Calculated properties

KSrY(BO3)2 [P21/m] was studied in DFT-r2SCAN, where its electron effective mass m_e* at 14° to [10−1] equals 0.44 m_e, its electron effective mass m_e* along the b direction equals 0.62 m_e and its [101]-direction electron mass equals 0.62 m_e.
Within r2SCAN+rVV10, Rb2SiSe3 [C2/m] is found to have an electron effective mass m_e* at 19° to [101] of 0.66 m_e, an electron effective mass m_e* along the b direction of 0.72 m_e and an electron effective mass m_e* at 3° to [10−1] of 2.6 m_e.
Within r2SCAN+rVV10, UIBrF [R3m] is found to have an in-plane electron effective mass m*_ab of 0.85 m_e and an effective mass of electrons along the crystallographic c axis of 33 m_e.
Sr5O(AsO4)3 [P63/m] was studied in DFT-r2SCAN, where its effective mass of electrons along the crystallographic c axis equals 10 m_e.
Within DFT-r2SCAN, NaMg4V3O12 [I-42d] is found to have an in-plane electron effective mass m*_ab of 8.1 m_e.
AgTi2(PO4)3 [R-3c] was studied in DFT-r2SCAN, where its in-plane electron effective mass m*_ab equals 16 m_e and its effective mass of electrons along the crystallographic c axis equals 13 m_e.
Within r2SCAN+rVV10, K5AgCl6 [C2/m] is found to have an electron effective mass perpendicular to the ab plane of 0.49 m_e, an electron effective mass along a of 0.50 m_e and an electron effective mass m_e* along the b direction of 0.52 m_e.
TbHICl [R3m] was studied in r2SCAN+rVV10, where its in-plane electron effective mass m*_ab equals 1.6 m_e and its effective mass of electrons along the crystallographic c axis equals 1.0 m_e.
C2H2BrN3 [Pbca] was studied in r2SCAN+rVV10, where its effective mass of electrons along the crystallographic c axis equals 1.9 m_e, its electron effective mass along a equals 8.4 m_e and its electron effective mass m_e* along the b direction equals 32 m_e.
NaFe(PO4)F [Pbcn] was studied in r2SCAN+U, where its effective mass of electrons along the crystallographic c axis equals 34 m_e.
Within DFT-r2SCAN, Na6WN4 [P63mc] is found to have an in-plane electron effective mass m*_ab of 5.3 m_e and an effective mass of electrons along the crystallographic c axis of 1.2 m_e.
MgV6O5F19 [P1] was studied in r2SCAN+U+rVV10, where its [110]-direction electron mass equals 25 m_e.
Within r2SCAN+U+rVV10, CsCuFe2Br8 [C2/m] is found to have an electron effective mass m_e* along the b direction of 1.3 m_e.
Within DFT-r2SCAN, Li4PdGeO6 [C2] is found to have an electron effective mass m_e* at 8° to [101] of 2.2 m_e, an electron effective mass m_e* along the b direction of 4.5 m_e and an electron effective mass m_e* at 9° to [10−1] of 7.8 m_e.
Within DFT-r2SCAN, Sc2MoO6 [P42/mnm] is found to have an in-plane electron effective mass m*_ab of 4.7 m_e and an effective mass of electrons along the crystallographic c axis of 1.5 m_e.
Within r2SCAN+rVV10, RbKSe2 [P-62m] is found to have an in-plane electron effective mass m*_ab of 2.9 m_e and an effective mass of electrons along the crystallographic c axis of 0.14 m_e.